{"compound": "ordered Ga₀.₈₇₅Al₀.₁₂₅Sb", "space_group": "F4̄3m, No. 216", "system": "hafnium-on-gallium substitution (HfGa)", "method": "the study of a defect in HSE06 (with r²SCAN+rVV10's lattice and size correction)", "defect's deepest level by HSE06, from the nearer band edge [eV]": 0.20, "Hf's donor level below the conduction-band bottom, by HSE06 [eV]": 0.20}
{"compound": "Mg5CdS6", "space_group": "C2/m", "system": "Cl on S's site", "method": "a hydrogen-like model (on r²SCAN's band mass)", "remark": "a hydrogen-like estimate", "defect's deepest level by HSE06, from the nearer band edge [eV]": 0.02, "dopant donor level below the conduction-band bottom, by HSE06 [eV]": 0.02}
{"compound": "Ba2Ti3Nb4O18", "space_group": "P21/c", "system": "F on O's site", "method": "the study of a defect in HSE06 (on r²SCAN's structures)", "defect's deepest level by HSE06, from the nearer band edge [eV]": 0.23, "dopant donor level below the conduction-band bottom, by HSE06 [eV]": 0.23}
{"compound": "V₂O₅ (vanadium(V) oxide)", "space_group": "Pnma, No. 62", "system": "interstitial scandium (Scᵢ)", "method": "the study of a defect in HSE06 (with r²SCAN+rVV10's lattice and size correction)", "defect's deepest level by HSE06, from the nearer band edge [eV]": 1.54}
{"compound": "alpha-sodium trioxovanadate(V)", "space_group": "C2/c, No. 15", "system": "calcium-on-sodium substitution (Ca_Na)", "method": "the study of a defect in HSE06 (on r²SCAN's structures)", "defect's deepest level by HSE06, from the nearer band edge [eV]": 1.20, "dopant donor level below the conduction-band bottom, by HSE06 [eV]": 1.20}
{"compound": "Sr₇HfN₆", "space_group": "Pbcn, No. 60", "system": "lanthanum-on-strontium substitution (LaSr)", "method": "a hydrogen-like model (on r²SCAN's band mass)", "remark": "a hydrogen-like estimate", "defect's deepest level by HSE06, from the nearer band edge [eV]": 0.02, "La's donor level below the conduction-band bottom, by HSE06 [eV]": 0.02}
{"compound": "Ba2Ti3Ta4O18", "space_group": "P21/c", "system": "F on O's site", "method": "the study of a defect in HSE06 (on r²SCAN's structures)", "defect's deepest level by HSE06, from the nearer band edge [eV]": 0.61, "dopant donor level below the conduction-band bottom, by HSE06 [eV]": 0.61}
{"compound": "zinc-blende magnesium selenide", "system": "bromine-on-selenium substitution (BrSe)", "method": "a hydrogen-like model (on r²SCAN+rVV10's band mass)", "remark": "a hydrogen-like estimate", "defect's deepest level by HSE06, from the nearer band edge [eV]": 0.07, "Br's donor level below the conduction-band bottom, by HSE06 [eV]": 0.07}
{"compound": "BiSb3Te6", "space_group": "R3m", "system": "Br on Te's site", "method": "a hydrogen-like model (on r²SCAN+rVV10's band mass)", "remark": "a hydrogen-like estimate", "defect's deepest level by HSE06, from the nearer band edge [eV]": 0.00, "Br's donor level below the conduction-band bottom, by HSE06 [eV]": 0.00}
{"compound": "hexagonal zinc metatitanate", "system": "tantalum-on-titanium substitution (TaTi)", "method": "the study of a defect in HSE06 (with r²SCAN's lattice and size correction)", "defect's deepest level by HSE06, from the nearer band edge [eV]": 0.75, "Ta's donor level below the conduction-band bottom, by HSE06 [eV]": 0.75}
{"compound": "PbS (lead(II) sulfide)", "space_group": "Cmcm, No. 63", "system": "interstitial indium (Inᵢ)", "method": "the study of a defect in HSE06 (with r²SCAN+rVV10's lattice and size correction)", "defect's deepest level by HSE06, from the nearer band edge [eV]": 0.57}
{"compound": "In4As3P", "space_group": "Pmm2", "system": "Sn on In's site", "method": "a hydrogen-like model (on r²SCAN+rVV10's band mass)", "remark": "a hydrogen-like estimate", "defect's deepest level by HSE06, from the nearer band edge [eV]": 0.00, "Sn's donor level below the conduction-band bottom, by HSE06 [eV]": 0.00}